DFT results

The silicon-silicon pair (Si_Hf–Si_Hf) in o-HfO2 (Pca21, #29) (charge -1, spin 1/2, about C1 symmetry, nucleus: Si with 3 O at 1.65 to 1.69 Å, part of the defect and with the most spin) was studied in DD-PBE0 on HSE06 geometries (remark: this charge is never the stable one; the electron may be partly the host's own), where its N↑ − N↓ in the atom's Voronoi cell equals 0.610 electrons.

Chromium at the zinc position (Cr_Zn) in ZnInGaO4 (R3m, #160) (ordered model, charge +2, 2 unpaired electrons, no free-carrier scattering, 1e20 defects/cm³) was studied in HSE06 (partly with r2SCAN force constants) + T-matrix and Boltzmann transport (remark: the same calculation in r2SCAN missed its lab check on dopants that give free carriers; the defect's scattering is probably a little low; leaves out scattering by the defect's spin or reorientation; the real, disordered material conducts heat much less well), where its mode-averaged phonon-defect scattering rate at 0.5 THz with only the interatomic force constants (IFCs) perturbed equals 0.019 ns⁻¹ and its mode-averaged phonon-defect scattering rate at 1.5 THz with only the interatomic force constants (IFCs) perturbed equals 3.7 ns⁻¹.

The fluorine-nitrogen pair (F_O–N_O) in monoclinic ZrO2 (charge -1, spin 1/2, on the O site with 4 Zr at a mean 2.21 Å and the O site with 3 Zr at a mean 2.09 Å, about C1 symmetry, nucleus: Zr with 6 O at 2.10 to 2.30 Å and 1 F at 2.18 Å, with the most spin) was studied in HSE06 (remark: hardly checked against measurements for such a metal; much of the isotropic part may be the PAW potential's error; the isotropic part is numerically unsure by about 3 MHz; the orbital term is left out, and may be large; the isotropic part lacks core polarization), where its isotropic component of the ⁹¹Zr hyperfine tensor equals 52.3 MHz.

Within HSE06, germanium at the aluminum position (Ge_Al) in ordered In0.5Al0.5P (P-4m2, #115) is found to have a closest germanium–phosphorus distance, charge state +1 of 2.37 Å, a Δr(Ge) from the lattice site, q = +1 of 0.00 Å, a closest germanium–phosphorus distance, charge state -1 of 2.51 Å and a Δr(Ge) from the lattice site, q = -1 of 0.20 Å.

substitutional Sb on the Hf site in freestanding 1T-HfS2 monolayer was studied in HSE06 (remark: not checked against measurements), where its formation energy when neutral (from solid Sb and hcp Hf) equals 5.29 eV.

Within harmonic transition-state theory on r2SCAN+rVV10//rev-vdW-DF2, the reaction OH* → H* + O* on Ru/Si-terminated CsCl-type RuSi(110) precovered with 10.3 O per nm² (0.97 nm² cell) (remark: the same calculation in rev-vdW-DF2 missed its lab check on clean surfaces' barriers; the surface itself rearranges; the layer rearranges into a lower form than its reference; the layer has a lower arrangement that the search missed; counts from the reactant's rearranged layer; may include a further rebuilding of the surface; the barrier may be too low, as DFT didn't follow the whole path) is found to have a log10 of the forward rate coefficient in s⁻¹ at 200 °C of 2.8, a log10 of the forward rate coefficient in s⁻¹ at 300 °C of 4.5 and a log10 of the forward rate coefficient in s⁻¹ at 400 °C of 5.7.

An interstitial molybdenum atom (Mo_i) in alpha-Al2O3 (R-3c, #167) (net spin 1 μB at charge +5 and 2 μB at charge +4) was studied in r²SCAN (remark: the same atoms are lower as another defect; an unsure charge correction; one charge would lose its carrier to a band; such barriers missed their lab check, and real ones can be far lower), where its ΔEb for hole capture, q = +4 (classical, from potential energy curves along the configuration coordinate) equals 0.30 eV and its Marcus barrier for hole capture in charge state +4 equals 0.30 eV.

N_O defect near the interface between amorphous Al2O3 and the amorphous InGa3Zn2O8 beneath it (1.1 Å into the amorphous InGa3Zn2O8 from interface 1, at a site bonded to 2 Ga + 1 In) was studied in HSE06 (remark: one site in one model; includes a wider rearrangement of the stack; not converged with the cell's size; an unsure charge correction; its depth differs with its charge; this method missed its lab check), where its ε(+4/+3) − E_VBM, a-Al2O3 equals 1.52 eV and its separation between the amorphous Al2O3 conduction-band edge and the +4/+3 trap level, EC − Et equals 3.92 eV.

a C dangling bond (backed by three Si) with added Cl near the interface of Al2O3 on 4H-SiC(0001) (1.0 Å into the 4H-SiC from interface 2, the C face, (000-1), of 4H-SiC against Al2O3) was studied in r²SCAN (remark: one site in one model; shallow levels aren't counted; a lower structure may be missing; includes a wider rearrangement of the stack; involves a charge that breaks a bond of the interface's own; the carrier is trapped on other atoms nearby), where its favoured charge state with the Fermi energy at the 4H-SiC VBM equals 0.00 e and its lowest-formation-energy charge state at the 4H-SiC conduction band minimum equals -2 e.

centrosymmetric orthorhombic (Pbcn) HfO2 with Gd dopants on 6.25% of the metal sites and dopant-compensating vacancies on 1.56% of the O sites (clamped to the polar phase's (111) plane at +2% biaxial strain, in its own lowest orientation, one quasi-random Hf30Gd2O63 cell) was studied in PBEsol (remark: not checked against measurements), where its energy relative to the polar orthorhombic Pca2_1 film equals 52.8 meV per formula unit.

Within transition-state theory on PBEsol with r2SCAN+rVV10's prefactor, an isolated Zr adatom at a close-packed step edge of W(110) (remark: the same calculation in r2SCAN+rVV10 missed its lab check on barriers; the prefactor is assumed, and may be tenfold off) is found to have a kex,down per path (T = 25 °C) of 7.1e-16 s⁻¹, a kex,down per path (T = 100 °C) of 2.3e-10 s⁻¹, a kex,down per path (T = 250 °C) of 0.00045 s⁻¹ and a kex,down per path (T = 400 °C) of 1.4 s⁻¹.

Within RPBE//r2SCAN+rVV10, the reaction O-Si(OEt)3* + H2O2 → O-Si(OEt)2(OOH)* + EtOH (co-reactant's ligand exchange; following O-H* + Si(OEt)4 → O-Si(OEt)3* + EtOH; the grafted Si is bonded to one O of the surface) on α-cristobalite SiO2(101) with 4.9 single silanols per nm² (1.63 nm² cell) (remark: r2SCAN+rVV10 missed its lab check on barriers; a lower path may exist) is found to have an Ea (largest rise from a local minimum to a saddle point) of 1.42 eV, a transition-state energy relative to the separated reactants of 1.32 eV, a reverse activation barrier, highest minimum-to-saddle-point rise of 1.42 eV and an overall barrier for reaction and desorption, taken as the largest uphill energy difference from any earlier to any later state of 1.42 eV.